{"compound": "Pt2SbAs", "space_group": "P3m1", "method": "DFT-r2SCAN", "resistivity times mean free path along worst axis [×10⁻¹⁶ Ω m²]": 19.1}
{"compound": "Ba3Ga2Si3", "space_group": "Cmcm", "method": "DFT-r2SCAN", "resistivity times mean free path along worst axis [×10⁻¹⁶ Ω m²]": 145}
{"compound": "Ga3Pd2RhHf3", "space_group": "P-6, no. 174", "method": "DFT-r2SCAN", "resistivity times mean free path along worst axis [×10⁻¹⁶ Ω m²]": 349}
{"compound": "RhLa4Si", "space_group": "C2/c, no. 15", "method": "DFT-r2SCAN", "resistivity times mean free path along worst axis [×10⁻¹⁶ Ω m²]": 41.7}
{"compound": "Ni7SbAs2", "space_group": "I4/mmm", "method": "DFT-r2SCAN", "resistivity times mean free path along worst axis [×10⁻¹⁶ Ω m²]": 31.0}
{"compound": "ThSc2Cs3Te6", "space_group": "C2/m, no. 12", "method": "r²SCAN+rVV10", "resistivity times mean free path along worst axis [×10⁻¹⁶ Ω m²]": 98.1}
{"compound": "Zr3ScN", "space_group": "P21/c, no. 14", "method": "DFT-r2SCAN", "resistivity times mean free path along worst axis [×10⁻¹⁶ Ω m²]": 37.1, "spin polarisation of current [%]": -14}
{"compound": "Pt4Rh4Nb", "space_group": "I4/mmm, no. 139", "method": "DFT-r2SCAN", "resistivity times mean free path along worst axis [×10⁻¹⁶ Ω m²]": 8.27}